When Fe3Ir3Ni (Cmcm, No. 63) is calculated with PET-OMat-S (machine-learned potential) (remark: not the ground state), the formation energy is 0.01 eV/atom. We ran PBEsol on CaO5Sr4 (I4/m, No. 87) and found that its formation energy is -2.84 eV/atom. When CoCu2Ni2 (P-3m1, No. 164) is calculated with PET-OMat-S (machine-learned potential), the formation energy is 0.01 eV/atom. We ran MACE-MPA-0 (machine-learned potential) on Ag4Al (I4/m, No. 87) and found that its formation energy is -0.05 eV/atom. We ran LDA on K2O4RbRe (I-4, No. 82) and found that its formation energy is -1.89 eV/atom. When HfPt7 (I4/mmm) is calculated with HSE06 (remark: doubtful: it includes the strain energy of another functional's geometry), the formation energy is -0.66 eV/atom. We ran PBEsol on Ba2SrLaRuZnO8 (Amm2) and found that its formation energy is -2.35 eV/atom. When zircon-type scandium orthophosphate is calculated with MACE-MPA-0 (machine-learned potential), the formation energy is -3.07 eV/atom.